Calculated properties

Q: What does r2SCAN+rVV10 give for CuGaO2 in Cmc21 (+3% biaxial strain in the (010) plane)?
A: The density of states within about 0.2 eV of the Fermi level is 0.225 states/eV per atom.

Q: What does PBE+U give for orthorhombic Mn2Na2KO4 in No. 63?
A: The largest spin moment on one atom is 3.730 μB.

Task: estimate the PET-OMat-S (machine-learned potential) result for IrPdNi2Si4 in Pm (remark: without LO-TO splitting).
Answer: top optical phonon 399 cm⁻¹

Task: estimate the LAK result for monoclinic V4TiZrSi12 in No. 3 (remark: doubtful: it includes the strain energy of another functional's geometry).
Answer: energy of formation -0.3 eV per atom

Task: estimate the r²SCAN result for monoclinic Ta2ScLaS8 in No. 8.
Answer: calculated band gap 1.0 eV

Q: What does SevenNet-l3i5 (machine-learned potential) give for tetragonal ZnCuO2 in No. 115?
A: The elastic constant C44 is 32.00 GPa, the Poisson's ratio (Hill average) is 0.430, the longitudinal speed of sound in a polycrystal is 5.234 km/s, the transverse speed of sound in a polycrystal is 1.828 km/s and the elastic Debye temperature is 269.4 K.

Q: What does PET-OMAD-S (machine-learned potential) give for monoclinic LuYSi2O7 in No. 5 ((001)-plane biaxial strain: +1.6%)?
A: The volume is 13 Å³ per atom.

Q: What does r²SCAN give for orthorhombic InMnF5 in No. 63?
A: The largest spin moment on one atom is 4.630 μB.